Simulation summary

1. CoWSi (131) surface (Ama2, #40), spin-paired calculation: r2SCAN surface energy 3.12 J m⁻²
2. UTh3C4 (110) surface (P4/mmm, #123): r2SCAN+rVV10 surface energy 1.11 J m⁻²
3. Ti9O2N8 (10-2) surface (C2/m, #12): r2SCAN surface energy 1.36 J m⁻²
4. V2Ca3O8 (20-1) surface (C2/m, #12): r2SCAN+U surface energy 0.70 J m⁻²